Computed values

With GW (G0W0 from PBE), we obtain for ScB3O6 (C2) a calculated band gap of 7.56 eV.